{"formula": "LuSBr", "sg": "Pmmn", "xc": "r2SCAN+D4", "reaction energy for loss of bromine as a solid [eV per Br atom]": 2.35, "first-stage gravimetric bromine release capacity [%]": 13.9}
{"formula": "TlNi2Se2", "sg": "I4/mmm, tetragonal", "case": "without spin polarization", "xc": "r2SCAN+rVV10", "modulus of rigidity (G) [GPa]": 15.9, "elastic modulus [GPa]": 43.2}